First-principles data

crystal	symmetry	functional	result
CaZnCoF₆	No. 163	r2SCAN+U	average Bader volume of Ca 12.0 Å3; average Bader volume of Zn 8.5 Å3; average Bader volume of Co 9.1 Å3; average Bader volume of F 14.6 Å3
V₆P₂N	No. 12	r²SCAN	average Bader volume of V 10.5 Å3; average Bader volume of P 16.8 Å3; average Bader volume of N 9.6 Å3
BaSrZn	P4/nmm	r2SCAN+rVV10	average Bader volume of Ba 41.4 Å3; average Bader volume of Sr 30.7 Å3; average Bader volume of Zn 46.0 Å3
Pt₂Bi₃	No. 167	r2SCAN+rVV10	average Bader volume of Pt 23.9 Å3; average Bader volume of Bi 26.7 Å3
MgZr₄In	No. 65	r²SCAN	average Bader volume of Mg 7.3 Å3; average Bader volume of Zr 23.3 Å3; average Bader volume of In 35.5 Å3
Ag₃V₄S₈	No. 8	r²SCAN	average Bader volume of Ag 20.7 Å3; average Bader volume of V 9.3 Å3; average Bader volume of S 22.6 Å3
FrLi₂At₃	No. 63	r2SCAN+rVV10	average Bader volume of Fr 48.6 Å3; average Bader volume of Li 4.1 Å3; average Bader volume of At 63.2 Å3
Sr₃Fe₂MoO₉	No. 164	r2SCAN+U	average Bader volume of Sr 15.9 Å3; average Bader volume of Fe 7.3 Å3; average Bader volume of Mo 8.1 Å3; average Bader volume of O 12.7 Å3
BaGaSn₃	No. 107	r²SCAN	average Bader volume of Ba 29.2 Å3; average Bader volume of Ga 22.8 Å3; average Bader volume of Sn 32.0 Å3
BaPtSn₂Si	No. 107	r²SCAN	average Bader volume of Ba 25.5 Å3; average Bader volume of Pt 27.5 Å3; average Bader volume of Sn 23.9 Å3; average Bader volume of Si 21.4 Å3
YNiSi	No. 62	r²SCAN	average Bader volume of Y 14.6 Å3; average Bader volume of Ni 16.4 Å3; average Bader volume of Si 19.9 Å3
Y3ScCu4	P4/mmm	r²SCAN	average Bader volume of Y 16.7 Å3; average Bader volume of Sc 11.9 Å3; average Bader volume of Cu 24.1 Å3
MgZn₂WO₆	No. 146	r²SCAN	average Bader volume of Mg 4.7 Å3; average Bader volume of Zn 9.4 Å3; average Bader volume of W 8.6 Å3; average Bader volume of O 12.4 Å3
C12H12O7	P-1	r2SCAN+rVV10	average Bader volume of C 8.0 Å3; average Bader volume of H 5.0 Å3; average Bader volume of O 15.6 Å3
SrPd₅Sn₂	No. 71	r²SCAN	average Bader volume of Sr 19.0 Å3; average Bader volume of Pd 20.3 Å3; average Bader volume of Sn 19.7 Å3
CuSbTe	No. 62	r2SCAN+rVV10	average Bader volume of Cu 17.1 Å3; average Bader volume of Sb 31.7 Å3; average Bader volume of Te 35.0 Å3